DFT results

Task: estimate the r²SCAN+rVV10 result for Mg2Si2Te5S in #3.
Answer: cell volume per atom 32.4 Å3/atom

Task: estimate the r2SCAN meta-GGA result for Sn2Si in P-3m1.
Answer: cell volume per atom 29.9 Å3/atom

Q: What does r2SCAN meta-GGA give for LiAg2VO4 in P2/c?
A: The cell volume per atom is 13.6 Å3/atom.

Q: What does r²SCAN+rVV10 give for AlMn4WNbSi in #160?
A: The cell volume per atom is 12.4 Å3/atom.

Task: estimate the r2SCAN meta-GGA result for CoCuF8 in #15.
Answer: cell volume per atom 11.8 Å3/atom

Q: What does r2SCAN meta-GGA give for Al2VLa in #2?
A: The cell volume per atom is 20.6 Å3/atom.

Task: estimate the r²SCAN+rVV10 result for Cu2MgSnS4 (copper magnesium tin sulfide) in #31.
Answer: cell volume per atom 20.4 Å3/atom

Task: estimate the r2SCAN meta-GGA result for Be4Ba4Si19 in #217.
Answer: cell volume per atom 19.4 Å3/atom

Q: What does r²SCAN+rVV10 give for Sb2SiS5 in #2?
A: The cell volume per atom is 25.3 Å3/atom.

Q: What does r2SCAN meta-GGA give for AlGaZnAs2S in #156?
A: The cell volume per atom is 21.9 Å3/atom.

Task: estimate the r2SCAN meta-GGA result for Co2FeLu3C3 in #131.
Answer: cell volume per atom 14.4 Å3/atom

Q: What does r²SCAN+rVV10 give for BiSi2Se6 in #2?
A: The cell volume per atom is 28.3 Å3/atom.